First-principles data

MACE-MPA-0 (machine-learned potential) run on BiBaO2I (space group I4mm, no. 107) (remark: without LO-TO splitting) finished: ω_max(Γ) = 407 cm-1
PET-OMat-S (machine-learned potential) run on Be2Li2PAs (space group P-6m2, no. 187) finished: lowest optical-branch frequency at the BZ center (negative for an imaginary mode) = 89.79 cm-1, average lattice thermal conductivity at 300 K = 3.464 W/m·K, κ_L (⊥ c, 300 K) = 4.783 W/m·K, c-axis component of the lattice thermal conductivity tensor at 300 K = 0.825 W/m·K, Tr(κ_L)/3 at 300 K with zero isotopic mass variance = 3.478 W/m·K